First-principles data

Compound	Symmetry	System	Method	Remark	Result
amorphous In-Ga-Zn-O (In:Ga:Zn = 2:3:1)	-	Zn atom (neighbours O at 1.90, 1.92, 2.01 and 2.08 Å; nearest metal Ga at 3.01 Å; 2.35 Å from the defect) at an O vacancy (charge +2; the missing O was bonded to 2 In, 1 Ga and 1 Zn; nearest metals In at 2.3 Å, Zn at 2.3 Å, In at 2.9 Å, Ga at 2.9 Å and Ga at 3.4 Å)	LAK ΔSCF on r2SCAN geometries	not checked against measurements; a learned potential made the glass; without the cell's charged background, about 0.2 eV higher per unit of positive charge	zinc 2p core-level binding energy minus its mean value in the film without defects -0.01 eV
solid Ni(tmeda)(acac)2	-	molecular crystal, space group Pc, 2 formula units per primitive cell	rev-vdW-DF2	this method missed its lab check on differences between like compounds; this functional's sublimation energies depend on the pseudopotentials	molar sublimation enthalpy Δ_subH_m(298 K) 115.5 kJ/mol
OH coadsorbed with acac on Ir(111) (acac preadsorbed at 1.9 nm⁻²)	-	1.61 nm² cell, acac: acetylacetonate	r2SCAN+rVV10//rev-vdW-DF2	the same calculation in rev-vdW-DF2 missed its lab check on clean surfaces	energy of formation from H$_2$O(g) and H$_2$(g) -0.07 eV
amorphous In-Ga-Zn oxide (In:Ga:Zn = 1:3:6)	-	O atom (bonded to 1 Ga and 3 Zn; to 1 Ga and 2 Zn without the defect; 3.46 Å from the defect) at interstitial H (charge -1; as a hydroxyl; nearest metals Zn at 2.6 Å, Zn at 2.7 Å, Zn at 2.9 Å, Ga at 3.0 Å and In at 3.2 Å)	r2SCAN	such values missed their lab check; a learned potential made the glass; it may ionize in a larger cell; metals trap two of the electrons, and in HSE06 such forms are almost never as stable as charge +1	C_Q (e²qQ/h) of ¹⁷O 3.73 MHz; electric field gradient asymmetry parameter 0.49
La$_2$Si$_2$O$_7$ glass	-	reaction La-O + H2 → La-H + H-O of one molecule with one La-O bond, at one representative 2.43 Å La–O bond, attacked La coordinated by 8 O, leaving O by 1 Si and 2 La at 108° and 157° to that bond	r2SCAN+rVV10	barely checked against measurements; a learned potential made the glass; other bonds change too; probably about 0.2 eV too low, to judge by coupled cluster on molecules; the search is unsure in glasses with a metal; the attacked bond doesn't fully break	TS energy (relative to the isolated molecule and bare glass) 1.74 eV
Ni_PtV_Se defect pair in a free-standing 1T-PtSe$_2$ monolayer	-	-	rev-vdW-DF2	-	stable charge state at midgap Fermi level 0.00 e
an O dangling bond (backed by one Al) near the interface of amorphous Al2O3 on monolayer WSe2	-	1.1 Å into the amorphous Al2O3 from interface 2, total charge 0, reaction: O-H + H′2 → O-H′ + HH′	RPBE	one path at one site in one model; not checked against measurements	forward energy barrier 1.83 eV; energy of the transition state relative to the final state 1.82 eV; reaction energy 0.01 eV
carbon-doped BP (F-43m) with a dopant concentration of 6.7×10²⁰ atoms/cm³ (1.56% of the phosphorus replaced)	-	periodic neutral impurities, r2SCAN lattice of the undoped host, spin-orbit coupling neglected	HSE06 on r2SCAN geometries	not checked against measurements	change in VBM energy due to doping, with the host atom cores as reference 0.094 eV; spectral weight retained by the valence band edge 98 %; VBM weight on C 1.4 %; ΔE$_C$ on doping (host-core aligned) 0.053 eV; spectral weight P$_{Km}$(k) of the conduction band edge state 99 %; proportion of the CBM wavefunction residing on C 0.1 %
monoclinic HfO$_2$	P2$_1$/c, No. 14	defect pair of oxygen-site fluorine and oxygen-site sulfur, charge 0, spin 1/2, on the O site with 3 Hf at a mean 2.08 Å and the O site with 3 Hf at a mean 2.08 Å, about C1 symmetry, nucleus: Hf with 7 O at 2.05 to 2.26 Å, 3.17 Å from the atom with the most spin	DD-PBE0 on HSE06 geometries	this charge is never the stable one	spin density integrated over the atom's Voronoi cell 0.140 electrons
α-SnO	P4/nmm, No. 129	defect pair of a hydrogen interstitial defect and a hydrogen interstitial defect, charge +2, C1 symmetry, local vibrational mode: the 2nd highest of 6, mainly a stretch of O-H	r2SCAN	the structure may be metastable in r2SCAN; the neighbours' giving way would lower it by roughly 2%	ν$_{anh}$(0→1) of the uncoupled mode 2954 cm-1; first overtone ν$_{02}$ (anharmonic) 5578 cm-1; anharmonic v = 0 → 1 transition wavenumber on deuteration (H → D) 2213 cm-1; hydrogen-to-deuterium ratio of anharmonic vibrational wavenumbers 1.335; relative frequency shift due to anharmonicity Δν$_{anh}$/ν$_{harm}$ -9.0 %
amorphous Ga-Zn oxide (Ga:Zn = 2:1)	-	Zn atom (bonded to 4 O; 3.30 Å from the defect) at an O vacancy (charge +2; the missing O was bonded to 3 Ga; nearest metals Ga at 2.5 Å, Ga at 3.3 Å, Zn at 3.3 Å, Zn at 3.4 Å and Ga at 3.5 Å)	r2SCAN	not checked against measurements; a learned potential made the glass; includes a lasting rearrangement of the glass; without the cell's charged background, about 0.2 eV higher per unit of positive charge; with the core hole its sign may differ	Zn 1s binding energy shift without final-state effects, relative to the Zn average in the defect-free film -0.30 eV; initial-state ΔBE(Zn 1s) vs. the same atom without the defect -0.06 eV
2×1-reconstructed clean Ge(001)	-	reaction In (adatom) + Ge (top layer) → In (top layer) + Ge (adatom) (an adatom's exchange into the top layer), surface supercell of 2.56 nm²	transition-state theory on rev-vdW-DF2//r2SCAN+rVV10	not checked against measurements; may be too high, as neighbouring dimers tilt alike at a saddle	log k (base 10, s⁻¹), 300 °C 3.7; log k (base 10, s⁻¹), 400 °C 5.1; log k (base 10, s⁻¹), 500 °C 6.1
monoclinic ZrO2	P21/c	Nb on Zr's site next to a vacancy of O, charge -1, spin 1, on the O site with 4 Zr at a mean 2.21 Å, about C1 symmetry, nucleus: Zr with 6 O at 2.01 to 2.32 Å, 3.3 Å from the atom with the most spin	r2SCAN on HSE06 geometries	hardly checked against measurements for such a metal; the isotropic part is numerically unsure by about 3 MHz; the isotropic part lacks core polarization; in a test radical the isotropic part was over 25% off the all-electron value	isotropic component of the ⁹¹Zr hyperfine tensor 7.53 MHz
RuAl	Pm-3m	randomly placed Ru atoms on Al sites, 6.1 per 100 lattice sites, or 12% of the Al sites, begun with parallel moments, atoms at rest, averaged over directions, two spin channels in parallel	LDA + Kubo-Greenwood on PBEsol geometries	spin mixing could raise it	ρ$_{res}$ 48.9 μΩ cm; residual resistivity per unit defect concentration 8.0 μΩ cm per % of sites
gaseous W(OH)BrF4	-	-	ωB97X-D3(BJ)	-	μ$_{tot}$ 3.47 D
amorphous In-Ga-Zn-O (In:Ga:Zn = 3:2:1)	-	In atom (neighbours O at 2.14, 2.14, 2.22, 2.22 and 2.53 Å; H at 1.91 Å; nearest metal Ga at 3.00 Å; 1.91 Å from the defect) at an O vacancy holding two H (charge 0; as two H on metals; the missing O was bonded to 2 In and 1 Ga; nearest metals Ga at 2.0 Å, In at 2.0 Å, In at 2.2 Å, Ga at 3.2 Å and Ga at 3.4 Å)	HSE06 ΔSCF on r2SCAN geometries	not checked against measurements; a learned potential made the glass	indium 3d core-level binding energy minus its mean value in the film without defects 0.16 eV
tetragonal ordered Ga$_{0.5}$Al$_{0.5}$Sb	P-4m2, No. 115	aluminum-site silicon, ordered alloy	r2SCAN+rVV10	-	net atomic charge of Si from Bader analysis, defect charge state +1 0.21 e
CF$_2$ on clean Nb(110)	-	adsorbed without dissociation, 0.81/nm²	rev-vdW-DF2	the same calculation in r2SCAN+rVV10 missed its lab check; at best metastable, as a reacted form is lower in r2SCAN+rVV10	energy of adsorption, negative when adsorption is favorable -2.53 eV
GaN(10-10) (bare)	-	band of the antisymmetric Ga-N stretch of N bonded to three Ga and Hf (the 3rd highest in wavenumber of 3 such; one mode per cell) at the reacting site after the step HfCl4 → HfCl3* + Cl*, simulation cell of 1.0 nm²	r2SCAN+rVV10	the product may have lower forms	average length of the stretching bonds 1.996 Å; longitudinal Cartesian force constant between the bonded atoms 5.1 eV/Å²
amorphous InGaZnO$_4$ bearing 6.9 OH groups per square nanometer	-	C atom (in a molecule with no bond to the surface; bonded to H, N and 2 C; one of 2 alike) of intact adsorbed SiH3(NiPr2), adsorbed at a surface density of 0.86 × 10¹⁴ per cm²	r2SCAN ΔSCF on r2SCAN+rVV10 geometries	its lab check passed, but had no case like this; one small patch, and a learned potential made the glass; the surface is metastable, as it has a lower form	binding energy E$_b$ of the carbon 1s level with respect to the vacuum level of the surface without adsorbates (calibrated to one measured line) 290.64 eV
an O vacancy near the interface of amorphous SiO2 on amorphous InGaZnO4 (model 2)	-	1.8 Å into the amorphous SiO2 from interface 1, total charge 0, reaction: among the atoms of Si-Si + NH3, a step that breaks Si-H and N-H and forms Si-H and N-H	r2SCAN+rVV10	one path at one site in one model; only one step of a longer route, starting from an intermediate; not checked against measurements	reaction energy 0.00 eV
amorphous In-Ga oxide (In:Ga = 1:1)	-	O atom (bonded to 2 In and 1 Ga; 3.97 Å from the defect) at interstitial H (charge -1; as a hydroxyl; nearest metals Ga at 2.3 Å, Ga at 2.5 Å, In at 2.6 Å, Ga at 2.6 Å and In at 2.9 Å)	r2SCAN	not checked against measurements; a learned potential made the glass; metals trap two of the electrons, and in HSE06 such forms are almost never as stable as charge +1; includes a lasting rearrangement of the glass; without the cell's charged background, about 0.2 eV higher per unit of positive charge; with the core hole its sign may differ	O 1s binding energy shift without final-state effects, relative to the O average in the defect-free film -0.06 eV; initial-state ΔBE(O 1s) vs. the same atom without the defect 0.21 eV
amorphous oxide of Ga and Zn in the atomic ratio 5:1	-	O atom (bonded to 2 Ga and 2 Zn; 2.63 Å from the defect) at an O vacancy with one H 2.4 Å away (charge -1; as H on metal; the missing O was bonded to 2 Ga and 1 Zn; the metals nearest to the vacant site are Ga at 1.5 Å, Zn at 1.7 Å, Ga at 2.1 Å, Ga at 2.6 Å and Ga at 2.9 Å)	HSE06 on r2SCAN geometries	such values missed their lab check; a learned potential made the glass; metals trap two of the electrons	C_Q (e²qQ/h) of ¹⁷O -3.68 MHz
c-Si	-	defect pair of substitutional tellurium and an oxygen interstitial defect, charge +1, spin 1/2, about Cs symmetry, nucleus: Si with 3 Si at 2.32 to 2.35 Å and 1 Te at 2.68 Å, with the most spin, mean of 2 alike	HSE06	probably depends on the cell's size	spin density integrated over the atom's Voronoi cell 0.122 electrons; local s-channel spin population (PAW-sphere projection) 0.004 electrons; site-projected net spin of p character (PAW sphere) 0.042 electrons